First-principles data

| crystal | space group | case | functional | remark | result |
|---|---|---|---|---|---|
| the hcp Ru(0001) / 7 atomic planes of N-terminated rock-salt TiN(111) / bcc Mo(110) junction | - | listed from the bottom up, matched at 15:12:14 surface cells, strained by up to 3.8%, each crystal's close-packed rows turned from the last one's by 19° then 0° | DFT-r2SCAN | this method missed its lab check; an idealized interface | adhesion work at the interface of the bottom Ru with TiN 2.65 J m-2; interface work of adhesion, TiN/top Mo 4.53 J m-2 |
| amorphous InGaZnO4 with a low mass density of 5.24 g cm⁻³ | - | O atom (bonded to 2 In and 1 Ga; 3.92 Å from the defect) at interstitial H (charge -1; as H on metal; nearest metals In at 1.8 Å, Zn at 2.7 Å, Zn at 2.7 Å, Ga at 2.9 Å and Ga at 3.3 Å) | HSE06 on r2SCAN geometries | such values missed their lab check; a learned potential made the glass; usually not the lowest form at this charge | electric quadrupole coupling constant C_Q of the O-17 nucleus 5.45 MHz |
| amorphous carbon hydrogenated to 36 at.% H (model composition C96H54) | - | one HCl molecule, at one cell's bottleneck, in a ring of 24 C atoms, centred 1.65 Å from the nearest atom of the undisturbed glass, closest contact H to C 1.62 Å | r2SCAN+rVV10 | not checked against measurements; the glass is a bond-switching model; for the intact gas, which may also react with the glass; a lower path may be missing | permeation activation energy EP (maximum along the most favorable pathway through the glass, measured from the free gas) 1.67 eV; ETS − E_min for diffusion (TS: highest point of the easiest path through the glass, min: lowest-energy site) 2.30 eV; zero-point energy (ZPE) correction to the energy barrier for permeation 0.06 eV |
| amorphous In-Ga oxide (In:Ga = 1:1) | - | O atom (bonded to 1 In and 3 Ga; 2.70 Å from the defect) at an O vacancy holding one H (charge +1; as H on metal; the missing O was bonded to 3 In and 1 Ga; nearest metals Ga at 1.9 Å, In at 2.2 Å, In at 2.5 Å, In at 2.8 Å and In at 3.2 Å) | DFT-r2SCAN | not checked against measurements; a learned potential made the glass; without the cell's charged background, about 0.2 eV higher per unit of positive charge; with the core hole its sign may differ | initial-state O 1s core-level binding energy shift relative to the O average in the defect-free film 0.27 eV; O 1s binding energy shift without final-state effects, relative to the same atom in the absence of the defect 0.06 eV |
| zinc blende GaN doped with 4.17% Lu on the cation sites | - | stress-free, one quasi-random Ga46Lu2N48 cell | DFT-r2SCAN | not checked against measurements | a lattice parameter 4.525 Å |
| bare TiSi2 (001) substrate (C54 phase) | - | surface Si atom (bonded to 2 Si and 4 Ti, and to Si of the adsorbate; 0.1 Å above the adsorbate-free surface's top heavy atom) beside reacted SiHCl3 (split into Cl2HSi (on Si and Ti) and Cl (on Ti)), coverage 0.64 per nm² | r2SCAN ΔSCF on r2SCAN+rVV10 geometries | its lab check passed, but had no case like this; the thin slab distorts; the surface is metastable, as it has a lower form; other products may be lower | Fermi-referenced Si 2p3/2 XPS binding energy calibrated to a single measured peak 99.37 eV; Si 2p3/2 BE shift from the substrate signal 0.40 eV; Si 2p3/2 CLS in the initial-state approximation, relative to the substrate peak 0.38 eV; final-state contribution to the Si 2p3/2 core-level shift relative to the substrate peak 0.02 eV |
| pristine Cu(111) | - | reaction Ru(tmm)(CO)3 → Ru(tmm)(CO)2* + CO* (Ru(tmm)(CO)3 = tricarbonyl(trimethylenemethane)ruthenium) at a full inhibitor layer of methanethiol (bound by MeSH → CH3S* + ½ H2; 6.1 per nm²), less one molecule per cell,, 1.48 nm² cell, gas at 10 Pa | transition-state theory on optB88-vdW//r2SCAN+rVV10 | not checked against measurements; a spectator ligand has slipped on or left its metal; an unconfirmed saddle; the inhibitors move aside, over an unknown barrier; the top may be a constrained point on the way into the layer; with estimated vibrations | log10[k(250 °C)/s⁻¹] for the adsorbed precursor state reacting -6.7 |
| amorphous In-Ga-Zn oxide (In:Ga:Zn = 3:1:2) | - | O atom (neighbours Zn at 1.92 Å (which has 4 O), Zn at 1.92 Å (4 O), In at 2.13 Å (6 O); 2.59 Å from the defect) with the most spin in its sphere at interstitial H (charge 0; as H on metal; nearest metals Zn at 1.7 Å, Zn at 1.8 Å, Zn at 3.0 Å, In at 3.6 Å and In at 3.7 Å) | DFT-r2SCAN | a learned potential made the glass; the structure isn't a minimum in HSE06; this form is never the stable one in HSE06 | A_iso(¹⁷O) -32.0 MHz; ¹⁷O hyperfine principal value (smallest in magnitude) 0.0 MHz; intermediate-magnitude principal value of the ¹⁷O hyperfine tensor 1.0 MHz; principal value of A(¹⁷O) with the largest magnitude -96.0 MHz |
| amorphous 2:2:1 indium-gallium-zinc oxide | - | O atom (bonded to 1 In, 1 Ga and 1 Zn at 1.86 to 2.12 Å), defect-free, quenched sample 7 | DFT-r2SCAN | such values missed their lab check; a learned potential made the glass | electric quadrupole coupling constant C_Q of the O-17 nucleus 4.05 MHz; EFG asymmetry parameter η 0.58 |
| (2×1) Si(100) with one hydrogen atom chemisorbed on each atom of the surface dimers | - | etch step (*Si)2(*SiH)SiF + HF(g) → (*Si)(*SiH)SiF2 + *SiH (HF breaking the Si-Si back bond; doped with As; As in place of a subsurface Si, two bonds from the site), 1.18 nm² cell | r2SCAN+rVV10 | this method missed its lab check on barriers; a lower path may exist; a state is metallic, and so sensitive to the k-mesh; for very heavy doping, and the dopant's effect is uncertain by about 0.1 eV | energy barrier from the adsorbed reactants to the transition state 1.59 eV; relative TS energy (separated reactants = 0) 1.20 eV; ΔE‡_rev 1.96 eV |
| cubic cerium(IV) oxide | - | Ba replacing Ce | DD-RSH-CAM | - | most positive stable charge state 2 e; lowest stable charge state -2 e |
| amorphous Si3N4 with 4.3 NH2 and 4.3 NH per nm² | - | surface Si atom (bonded to 4 N; 3.6 Å below the adsorbate-free surface's top heavy atom) beside intact adsorbed RuO4, coverage 0.86 per nm² | PBEsol ΔSCF on r2SCAN+rVV10 geometries | its lab check passed, but had no case like this; one small patch, and a learned potential made the glass; the surface is metastable, as it has a lower form; a bond of the surface opens | Si 2p3/2 BE (vs. E_vac of the adsorbate-free surface, one-point calibration to experiment) 105.24 eV; Si 2p3/2 BE shift from the substrate signal 0.13 eV |
| heavily Nb-doped In2O3 (Ia-3) with 3.12% substitution on the In sublattice (9.5×10²⁰ cm⁻³) | - | periodic array of neutral dopants, site beside 6 O, at the undoped r2SCAN lattice, site symmetry 2, no spin-orbit coupling | DFT-r2SCAN | not checked against measurements; another form is close in energy, and other methods may prefer it | doping-induced valence band edge shift (aligned at the host cores) -0.080 eV; valence-band-edge spectral weight after doping 89 %; projection of the VBM state onto Nb 0.0 %; doping-induced conduction band edge shift (aligned at the host cores) -0.001 eV; CBM spectral weight 98 %; Nb contribution to the conduction band minimum 0.5 % |
| gaseous Ru(C6H6)2⁺ | - | doublet, cation of: bis(benzene)ruthenium | ωB97X-D3(BJ) | - | shortest central atom–ligand distance d(Ru–C) 2.206 Å; maximum Ru–C distance (central atom to ligand) 2.562 Å; C6H6-Ru-C6H6 angle 174 degrees |
| Mn(MeCp)(CO)3 adsorbed on α-cristobalite SiO2(101) with 4.9 single silanols per nm² | - | coverage 0.61 per nm², intact | r2SCAN+rVV10 | - | shortest donor-H-to-acceptor distance in O-H···O hydrogen bonds from the surface 1.99 Å; maximum adsorption-induced Mn–C bond length change -0.016 Å |
| gas-phase dissociation PEt2 → PEt + C2H5 | - | - | PBE0-D3(BJ)//ωB97X-D3(BJ) | not checked against measurements | BDE at 0 K 2.74 eV |
| nickel monosilicide (NiSi) | Pnma | free-standing (010) nanofilm (thickness 3 nm), 18 atomic layers | DFT-r2SCAN | not checked against measurements | energy per atom relative to the bulk crystal at 0 K 0.099 eV per atom; energy relative to bulk, normalised to the nominal surface area (T = 0 K) 2.01 J m-2 |
| gas-phase dissociative ionization e⁻ + Fe(CO)4(CNMe) → Fe(CO)3(CNMe)⁺ + CO + 2 e⁻ | - | CNMe: methyl isocyanide | PBE0-D3(BJ)//ωB97X-D3(BJ) | the double hybrid and the other functionals disagree; a ground state's spin is unsure | reaction threshold energy from thermochemistry at 0 K 8.00 eV |
| organosilica glass (SiCOH) with Si:CH3 = 3:2 (model composition Si27C18O45H54) | - | one CO2 molecule, at one cell's bottleneck, centred 1.99 Å from the nearest atom of the undisturbed glass, closest contact O to H 2.29 Å, at the transition state | r2SCAN+rVV10 | the glass is a bond-switching model; one of the path's saddles is unconfirmed, so the barrier may be too low; a lower path may be missing | harmonic wavenumber ν̃ of the 7th highest guest mode in a rigid glass matrix 100 cm^-1; harmonic wavenumber ν̃ of the 8th highest guest mode in a rigid glass matrix 60 cm^-1 |
| the gas-phase ion-pair formation e⁻ + AlMe2(SiCl3) → AlMe(SiCl3)⁺ + CH3⁻ + e⁻ | - | - | r2SCAN-D4//ωB97X-D3(BJ) | not checked against measurements | reaction threshold energy from thermochemistry at 0 K 10.08 eV |
| amorphous 1:3:2 indium-gallium-zinc oxide | - | O atom (neighbours Ga at 1.88 Å (which has 5 O), In at 2.10 Å (5 O), In at 2.18 Å (6 O)), defect-free, quenched sample 3, 1 eV broadening, energy scale calibrated to ZnO's measured peak | r2SCAN with half a core hole | such values missed their lab check; a learned potential made the glass | rising-edge energy at 0.25 Mb in the O K-edge absorption spectrum 531.68 eV; center of mass of the O K-edge XAS spectrum between 528 and 548 eV 538.63 eV; energy position of peak 1 of 4 in the O K-edge X-ray absorption near-edge structure 533.4 eV; energy of the 2nd of 4 maxima in the oxygen K-edge X-ray absorption spectrum 535.0 eV; hν at O K-edge XAS peak 3 of 4 537.8 eV; energy of the 4th of 4 peaks in the oxygen K-edge X-ray absorption spectrum 540.3 eV |
| gas-phase ion-pair formation e⁻ + InH3(SMe2) → InH2(SMe2)⁺ + H⁻ + e⁻ | - | - | B2GP-PLYP-D3(BJ)//ωB97X-D3(BJ) | not checked against measurements | reaction threshold energy from thermochemistry at 0 K 8.04 eV |
| a bilayer of GaSe-type Ga2SSe (Se-Ga-Ga-S from the bottom) on H-MoTe2 in AbA CaaC stacking | - | sites lettered from the bottom, anions in capitals, strained to a common lattice | optB86b-vdW | not checked against measurements; sensitive to the choice of valence shells | energy relative to AbA BccB stacking 8.49 meV per unit cell; vertical distance between the nearest atomic planes of adjacent layers 3.387 Å |
| interstitial N at the coincidence interface of tetragonal MoSi2(110) with Ti-terminated TiN(111) | - | one solute atom per 0.71 nm², matched at 4:9 surface cells, rotated by 0.1°, TiN strained by 0.9% and 0.6% | DFT-PBEsol | the same calculation in r2SCAN missed its lab check; an idealized interface, with no sites tried inside the TiN; the conductor would break within itself first | free-surface minus interface segregation energy per solute atom (Rice-Wang, negative = embrittling), with the solute on the MoSi2 fracture surface -0.67 eV |